Calculated properties

1. (0001)-oriented Sc7P3 surface (P63mc), top layer a half-occupied layer of Sc, then Sc and, on the other side, top layer a half-occupied layer of Sc, then 3 P: DFT (r2SCAN) surface energy averaged over both terminations 1.41 J m⁻², isotropic part of the mean tensile surface stress 0.4 N/m